reaction SiBr3I* → SiBr2I* + Br* on Si-terminated ZrSi2(021) (axes c < a < b) | harmonic transition-state theory on rev-vdW-DF2 (remark: this method missed its lab check on barriers; the path may rise further; only an estimate, as no saddle converged) | log10 of the forward rate coefficient in s⁻¹ at 200 °C 11.8 | log10 of the forward rate coefficient in s⁻¹ at 300 °C 11.9 | log10 of the forward rate coefficient in s⁻¹ at 400 °C 11.9 | common logarithm of the rate constant of the back reaction in s⁻¹ per site, at 300 °C and unit coverages -3.4 | log10 of the reaction probability per gas-surface collision at 300 °C 0.0
diamond cubic silicon, Hᵢ-Au_{Si}, C3v-symmetric defect, net charge -2 | RPBE at r²SCAN's lattice | H–Au bond length at the defect (64-site supercell, single k-point) 1.643 Å
β-silicon nitride, V_{N}-Ti_{Si}, charge +1, on the N site with 3 Si at 1.73 Å, atom: N with 2 Si at 1.72 to 1.73 Å and 1 Ti at 1.87 Å, 1.9 Å from the defect | DFT-r2SCAN (remark: the vacancy's electrons may be shared out unevenly) | QTAIM atomic charge of N in the ground state -2.00 e | Bader charge difference Δq of N (defective minus pristine crystal) 0.31 e
substitutional N at the O site in a-InGaZnO with In:Ga:Zn = 4:2:3, O site, original bond lengths 1.85 Å (Ga), 1.87 Å (Zn), 2.14 Å (In) | HSE06 (relaxed in HSE06) (remark: a learned potential made the glass; not checked against measurements, and a related check on crystals missed; one site in one model) | effective two-electron correlation energy (U_eff) 0.09 eV
AlMe3 on H-terminated Ge(100)-(2×1) with one H per dimer atom, non-dissociative adsorption, θ = 0.78 nm⁻² | ωB97M-V//r²SCAN+rVV10 (remark: not checked against measurements; counts from the monomer, though the vapour can be largely dimers) | electronic adsorption energy ΔE_ads, exothermic negative -0.62 eV
gas-phase dissociative electron attachment e⁻ + ZrCpCl3 → ZrCl3 + Cp⁻ | B2GP-PLYP-D3(BJ)//ωB97X-D3(BJ) (remark: not checked against measurements) | reaction threshold energy from thermochemistry at 0 K 2.60 eV
R3m InGaZnO₄ with 11.1% of the Zn atoms replaced by Al (1.4×10²¹ cm⁻³), gallium and zinc occupying different crystal layers, neutral dopant superlattice, r2SCAN cell parameters of the undoped host, SOC excluded | TASK on r²SCAN geometries (remark: the same calculation in HSE06 missed its lab check) | calculated shift in band-gap energy when the undoped host is given as many electrons, balanced by a uniform positive background charge -0.034 eV | optical bandgap increase of the undoped host with as many excess electrons in a homogeneous neutralizing background 1.243 eV | optical effective mass m*_opt of the dopant-free host with as many extra electrons and a uniform neutralizing background 0.473 m₀ | unscreened Drude plasma energy with the dopants replaced by jellium at the same free-electron density 1.99 eV
bare Si(100), with buckled dimers (p(2×2)) versus amorphous Si2N2O with 1.7 NH2, 3.4 OH and 3.4 NH per nm², initial uptake of BCl3 with no inhibitor, precursor partial pressure 10 Pa | transition-state theory on rev-vdW-DF2//r²SCAN+rVV10 (no better than guessing on published processes) (remark: this method missed its lab check on sticking probabilities; first steps on ideal surfaces, not a film's selectivity; one patch of a glass that a learned potential made; the limits are for a further step that takes 1 s or no time; the slab has a lower form; this approach missed its lab check on selectivity; uptake on bare Si may be too high) | lower limit of the log10 uptake rate ratio (bare Si/Si₂N₂O) at 500 °C -2.4 | lower limit of the log10 uptake rate ratio (bare Si/Si₂N₂O) at 600 °C -3.6 | log₁₀ of the bare Si to Si₂N₂O uptake-rate ratio at 500 °C (upper limit) 0.3 | log₁₀ of the bare Si to Si₂N₂O uptake-rate ratio at 600 °C (upper limit) 0.6